Relaxed structures from a DFT study of a regular Al-Sn bond near the interface of amorphous Al2O3 on SnO(001)

They can include metastable forms and reference structures, such as a clean host or a free molecule. Learned potentials proposed many of the starting structures, and made any amorphous part.

A reaction's end (Al50HO123Sn48, charge +1), relaxed in HSE06+D3(BJ):
222
Lattice="10.7281 0 0 0 10.7281 0 0 0 28.4067" pbc="T T T"
Sn 7.13 1.906 1.71
Sn 1.786 2.03 1.743
Sn 4.566 4.59 1.696
Sn 9.973 4.712 1.678
Sn 7.157 7.316 1.686
Sn 9.712 10.096 1.702
Sn 1.823 7.459 1.861
Sn 4.308 9.963 1.885
O 8.592 3.319 2.722
O 0.331 0.753 2.84
O 3.243 6.03 2.781
O 8.617 6.004 2.833
O 5.681 0.524 2.88
O 5.909 3.204 2.946
O 3.232 3.339 2.941
O 5.932 5.891 2.87
O 0.582 6.133 2.929
O 5.705 8.571 2.85
O 8.399 8.689 2.89
O 0.345 8.812 2.864
O 2.994 0.662 2.99
O 8.356 0.657 3.01
O 0.536 3.436 2.965
O 3.023 8.681 3.176
Sn 9.807 2.049 4.005
Sn 7.28 4.602 3.965
Sn 1.899 4.712 4.033
Sn 9.819 7.388 4.002
Sn 7.065 9.975 4.038
Sn 4.475 1.956 4.065
Sn 4.518 7.24 4.051
Sn 1.625 10.114 4.095
Sn 7.167 1.857 6.504
Sn 1.815 1.965 6.515
Sn 4.595 4.555 6.51
Sn 9.963 4.629 6.501
Sn 7.195 7.225 6.509
Sn 1.82 7.329 6.516
Sn 4.396 9.924 6.516
Sn 9.759 9.975 6.513
O 5.742 0.485 7.638
O 0.381 0.639 7.598
O 8.61 3.227 7.559
O 3.252 5.948 7.579
O 5.757 8.536 7.606
O 0.384 8.684 7.649
O 8.42 0.548 7.749
O 3.059 0.587 7.681
O 5.927 3.168 7.719
O 0.557 3.323 7.727
O 3.246 3.266 7.674
O 5.941 5.852 7.711
O 8.621 5.913 7.665
O 0.576 6.01 7.713
O 8.444 8.585 7.701
O 3.078 8.627 7.774
Sn 4.497 1.868 8.799
Sn 9.851 1.925 8.753
Sn 7.288 4.526 8.777
Sn 1.923 4.638 8.788
Sn 4.509 7.232 8.772
Sn 9.873 7.293 8.8
Sn 7.077 9.896 8.793
Sn 1.72 10.002 8.795
Sn 9.958 4.326 11.138
Sn 7.019 7.184 11.2
Sn 9.821 10.101 11.219
Sn 7.161 1.729 11.303
Sn 1.874 1.885 11.272
Sn 4.702 4.457 11.273
Sn 2.064 7.243 11.251
Sn 4.365 9.881 11.35
O 0.376 0.677 12.32
O 8.655 3.063 12.282
O 8.754 5.702 12.288
O 3.375 5.869 12.306
O 3.325 3.174 12.388
O 8.342 8.376 12.431
O 5.707 8.47 12.386
O 0.298 8.751 12.408
O 5.742 0.413 12.458
O 8.425 0.392 12.542
O 3.057 0.517 12.507
O 5.986 3.093 12.529
O 0.613 3.315 12.471
O 6.047 5.776 12.495
O 0.757 6.07 12.474
O 3.048 8.54 12.665
Sn 9.895 7.197 12.968
Sn 2.022 4.544 13.532
Sn 9.906 1.89 13.611
Sn 7.362 4.44 13.576
Sn 7.082 9.797 13.609
Sn 4.514 1.82 13.651
Sn 4.537 7.149 13.673
Sn 1.724 9.953 13.705
H 9.714 7.114 14.681
O 10.605 4.72 15.677
Al 10.581 6.604 16.162
O 1.708 6.316 16.257
O 3.282 8.816 16.382
Al 1.437 4.588 16.636
O 10.656 8.277 16.562
O 8.956 6.063 16.973
O 2.656 3.548 17.121
Al 9.57 4.408 17.103
Al 2.661 7.457 17.226
O 8.872 0.059 17.345
O 0.562 1.743 17.299
O 8.668 2.985 17.558
Al 9.809 9.27 17.644
Al 3.885 9.901 17.567
O 5.839 3.981 17.714
Al 2.186 2.062 17.844
O 3.397 0.789 17.888
Al 9.717 1.526 17.895
O 5.637 9.466 18.006
O 0.285 4.765 18.102
O 8.228 8.553 18.051
Al 7.328 10.233 18.228
O 4.083 6.939 18.331
Al 7.027 2.937 18.379
Al 8.28 6.847 18.397
O 6.706 1.234 18.72
O 1.667 7.137 18.717
O 6.606 6.598 18.788
Al 5.469 7.938 18.928
O 2.969 9.383 19.032
Al 5.839 5.012 19.093
O 10.645 9.447 19.222
Al 0.442 5.965 19.428
O 9.593 1.277 19.614
O 9.39 6.232 19.621
O 2.166 1.965 19.695
Al 3.174 6.218 19.715
Al 2.974 0.304 19.83
O 7.149 4.044 19.837
Al 1.497 8.634 19.895
O 7.663 10.157 20.015
O 1.868 5.051 20.219
O 4.568 5.255 20.334
Al 6.394 0.794 20.487
Al 9.504 10.094 20.477
O 4.528 0.618 20.647
O 5.656 8.387 20.66
Al 2.07 3.341 20.812
O 0.502 7.317 20.806
O 2.982 7.394 21.043
Al 9.985 2.035 21.101
O 1.869 10.017 21.07
O 8.894 8.491 21.341
O 6.227 2.311 21.43
Al 9.375 6.713 21.395
Al 7.185 9.029 21.534
O 0.565 3.08 21.615
Al 7.251 3.875 21.628
O 3.58 3.23 21.734
O 10.042 0.412 21.845
O 8.846 3.153 21.846
O 7.832 5.814 21.905
Al 4.447 7.954 21.907
Al 4.598 1.826 21.962
Al 1.455 6.457 22.085
O 6.77 10.687 22.12
Al 4.318 4.881 22.193
O 10.552 5.607 22.347
O 4.96 6.505 22.695
Al 2.067 9.494 22.729
Al 10.1 3.921 22.933
O 2.611 5.307 22.879
O 3.83 9.243 22.946
O 5.975 4.341 22.992
Al 6.689 6.359 23.136
O 6.829 8.249 23.079
O 1.471 7.865 23.233
O 4.34 1.111 23.542
Al 7.327 0.627 23.615
Al 10.462 0.577 23.571
O 1.334 10.623 23.826
O 10.453 2.305 23.914
O 7.244 2.288 24.11
O 8.886 10.688 24.101
O 9.08 4.415 24.327
Al 4.626 9.994 24.346
O 3.955 3.68 24.631
Al 2.624 4.839 24.61
Al 5.816 3.361 24.671
O 7.102 6.645 24.832
O 6.365 10.411 24.821
Al 1.418 7.457 24.936
Al 6.882 8.451 24.89
Al 3.689 1.842 25.085
O 1.032 4.312 25.151
O 5.089 8.42 25.245
Al 8.35 3.003 25.403
O 2.856 6.442 25.4
Al 0.452 2.564 25.543
O 10.64 6.731 25.45
O 3.56 10.631 25.614
O 2.048 1.844 25.687
Al 10.047 5.042 25.682
Al 1.643 0.008 25.789
O 1.396 8.922 25.805
O 10.639 0.578 25.909
O 5.249 2.05 25.877
O 6.942 4.04 25.88
Al 9.034 10.601 25.884
O 8.427 8.865 26.006
Al 7.027 5.723 26.332
Al 4.282 7.219 26.291
Al 6.269 0.755 26.42
O 7.975 1.189 26.406
O 9.82 3.333 26.427
Al 9.561 7.561 26.653
O 8.736 5.985 26.835
O 5.512 6.238 26.977
O 3.382 8.251 27.422
Al 3.837 10.004 27.369
Al 1.56 8.702 27.593
O 5.467 10.53 27.583
O 2.091 10.42 27.674
O 10.643 8.156 27.87
